r²SCAN+U+rVV10 predicts that CuFe2I6Br2 [P-1] has an electrons per atom (filled shells, Cu 3d) of 9.7, a band centre from the valence band top (filled shells, Cu 3d) of -3.25 eV, an electrons per atom (filled shells, Fe 3d) of 6.1, a band centre from the valence band top (filled shells, Fe 3d) of -5.50 eV, an electrons per atom (filled shells, I 5p) of 5.3 and a band centre from the valence band top (filled shells, I 5p) of -1.69 eV.
r2SCAN meta-GGA gives CuIrTa [Imm2] a formation energy of -0.39 eV/atom.
r²SCAN+rVV10 gives Pb2GeS4 [P2_1/c] an elastic constant (C46) of 6.1 GPa.
r2SCAN meta-GGA gives BiGa5Sr5 [P-6m2] an electrons per atom (filled shells, Ga 4s) of 1.2, a band centre from the Fermi level (filled shells, Ga 4s) of -6.22 eV, an electrons per atom (filled shells, Ga 4p) of 2.6, an electrons per atom (filled shells, Bi 6s) of 1.8, a band centre from the Fermi level (filled shells, Bi 6s) of -11.08 eV and an electrons per atom (filled shells, Bi 6p) of 4.8.